Calculations on a neutral vacant B site (VB) in Al3BN4 (space group Cmc21, No. 36) (32-atom host supercell, chemical potentials taken from the elemental phases) with PET-OMat-S+D3(BJ) (machine-learned potential) yield an E_f of 8.02 eV.